First-principles data

InGa₅B₂As₈ in R3m, #160 by r²SCAN => lowest zone-center optical phonon frequency (negative if imaginary) 32.83 cm⁻¹
HfNb₂Mo in Immm, #71 by GGA-PBEsol (remark: without LO-TO splitting) => highest phonon wavenumber at q = 0 (without LO–TO splitting) 202 cm⁻¹